DFT results

Task: estimate the DD-r²SCAN + one-dimensional multiphonon theory with HSE06 coupling result for an interstitial Cu atom in monoclinic HfO₂ (P2₁/c, no. 14) (total spin moment of 1 μB in the 0 charge state and 0 μB in the -1 charge state) (remark: one charge is never the lowest (negative U); such values missed their lab check badly, and real capture can be far faster).
Answer: direct non-radiative multiphonon capture cross-section for electrons at 300 K, defect initially in charge state 0 1.2e-14 cm²